DFT results

monoclinic Ga2O3, carbon substitutional on oxygen, charge -1, spin 1/2, on the O site with 3 Ga at a mean 1.87 Å, about Cs symmetry, nucleus: Ga with 1 C at 1.90 Å and 5 O at 1.97 to 2.24 Å, 1.9 Å from the atom with the most spin by DD-PBE0 on HSE06 geometries => ⁶⁹Ga quadrupole coupling constant -62.8 MHz, spin density integrated over the atom's Voronoi cell 0.006 electrons
hexagonal GaN, magnesium substitutional on gallium neighboring an iron substitutional on gallium, charge -1, spin 5/2, about Cs symmetry, nucleus: Ga with 4 N at 1.91 to 1.96 Å, 3.16 Å from the atom with the most spin, mean of 2 alike by hybrid DFT (HSE06) => ⁶⁹Ga quadrupole coupling constant -9.78 MHz, η 0.33, spin density integrated over the atom's Voronoi cell 0.013 electrons, s-orbital spin population in the atom's PAW sphere 0.002 electrons, net p-electron spin within the atom's projector augmented-wave sphere 0.008 electrons, atomic d spin population ρd (PAW sphere) 0.005 electrons
4H-SiC (space group P63mc), Ga on Si's site next to interstitial C, 4H polytype, charge 0, spin 1/2, on the quasi-cubic site of Si, about Cs symmetry, nucleus: Ga with 5 C at 1.96 to 2.21 Å, part of the defect, 2.2 Å from the atom with the most spin by PBEsol on HSE06 geometries => ⁶⁹Ga quadrupole coupling constant 65.2 MHz, spin density integrated over the atom's Voronoi cell 0.000 electrons